DFT results

the (11-20) CaGaGeH surface (space group P3m1) (film 4.2 angstroms in thickness) was studied in GGA-PBE, where its E_surf equals 0.72 J/m².

Within SevenNet-l3i5 (machine-learned potential), the (001) HfZr2N3 surface (space group I4/mmm) (film 20.6 angstroms in thickness) is found to have an E_surf of 1.36 J/m².

Within MACE-MPA-0 (machine-learned potential), the (010) surface of TiO2 (space group Pnma) (9.4 Å film) (remark: doubtful) is found to have an E_surf of 0.53 J/m². Experiment gives TiO2 (rutile, P42/mnm) a mean surface energy of 2.2 J/m² (calorimetry).

MgGeSi2N4 (space group I-4) was studied in GGA-PBEsol (remark: doubtful: it includes the strain energy of another functional's geometry), where its E_form equals -0.70 eV per atom.

A sheet of Nb2S5 (space group Pmmn) (1 layer) was studied in rVV10, where its calculated minimum vertical band gap equals 0.863 eV.

Substitutional gallium on the silicon site in SiGe (space group Cmc21) (6.25% Ga doping, +2.4% biaxial strain in the (10-10) plane) was studied in r²SCAN, where its calculated HOMO-LUMO gap equals 0.000 eV.

Within GGA-PBE, GaAlP2 (space group R3m) is found to have a length of lattice vector a of 3.893 Å, a lattice constant c of 19.07 Å, a density of 3.157 g/cm3, an average nearest-neighbour interatomic distance of 2.382 Å and a shortest interatomic distance of 2.381 Å.

Within GGA-PBEsol, γ-Si3N4 (space group Fd-3m) is found to have a calculated largest energy gap near the Fermi level of 3.246 eV and a calculated HOMO-LUMO gap of 3.246 eV. Experiment gives it a band gap of 5.05 eV (γ, spinel, direct).

The (11-20) surface of MnNiSeTe (space group P3m1) (3.9 Å film) was studied in GGA-PBE (remark: doubtful), where its work function Φ equals 4.67 eV.

Substitutional iodine on the tellurium site (site 3 of 6) in a sheet of BiSb3Te6 (1 out of 18) was studied in PBE+D3(BJ) (remark: doubtful: it includes the strain energy of another functional's geometry), where its ΔE_sub equals -0.35 eV.

Within GGA-PBEsol, the (110) surface of NbNi2Al (space group Fm-3m) (6.3 Å film) is found to have a work function Φ of 4.36 eV.

Within WC, the (001) fcc iridium surface (film 9.6 angstroms in thickness) (remark: doubtful: it includes the strain energy of another functional's geometry) is found to have an E_surf of 3.25 J/m².

A neutral B vacancy in MnB2 (space group P6/mmm) (24-atom cell) was studied in GGA-PBEsol, where its density of states within about 0.4 eV of the Fermi energy equals 0.338 states/eV per atom, its net magnetic moment of the simulation cell (spin only) equals 0.001 μ_B and its maximum local spin moment equals 1.994 μ_B.

A neutral arsenic-on-indium antisite defect (site 1 of 3) in In3GaPAs3 (space group Pmm2) (32-site supercell, all Δμ = 0 relative to the elemental phases) was studied in GGA-PBEsol, where its defect formation enthalpy ΔHf equals 1.73 eV.

Within DFT-LDA, a neutral Si vacancy in FeB-type HfSi (space group Pnma) (32-atom cell) is found to have a density of states within about 0.4 eV of the Fermi energy of 0.412 states/eV per atom.

Within r²SCAN, substitutional copper on the nickel site (site 6 of 6) in Ti2TaNi6Pt3 (space group Pmm2) (8.33% Cu-doped) is found to have a density of states within about 0.4 eV of the Fermi energy of 0.681 states/eV per atom.

the (010) SnSi3CGe3 surface (space group Cm) (film 7.6 angstroms in thickness) was studied in GGA-PBE, where its E_surf equals 0.73 J/m².

A neutral nitrogen monovacancy (site 1 of 4) in AlB3N4 (space group Pm) (32-site supercell, all Δμ = 0 relative to the elemental phases) was studied in rev-vdW-DF2, where its defect formation enthalpy ΔHf equals 6.58 eV.

Sr4MoWCr2O12 (space group I4/mmm) was studied in DFT-LDA (remark: not the ground state; doubtful: the cell and its end members may not have kept one structure), where its E_mix (ref. Sr2MoCrO6 and Sr2WCrO6, both P4/mmm) equals -3.284 meV atom⁻¹.

Within r2SCAN+D3(BJ), substitutional arsenic on the sulfur site (next to 3 Pt) in SnPtS4 (space group P-3m1) (1 out of 16) is found to have a ΔE_sub of 1.01 eV.

Within revTPSS, the (11-20) ZrBeSi surface (space group P63/mmc) (film 3.7 angstroms in thickness) (remark: doubtful: it includes the strain energy of another functional's geometry) is found to have an E_surf of 2.47 J/m².

Within GGA-PBEsol, substitutional lead on the indium site in GaInO3 (space group R3c) (12.5% Pb-doped) is found to have a calculated HOMO-LUMO gap of 0.000 eV.

Substitutional tin on the phosphorus site in CaCd2P2 (space group P-3m1) (1 out of 12) was studied in GGA-PBEsol, where its ΔE_sub equals 1.65 eV.

A neutral Nb vacancy in NbC (space group F-43m) (32-atom cell, C-rich) was studied in PET-OMat-S (machine-learned potential), where its defect formation enthalpy ΔHf equals 4.20 eV.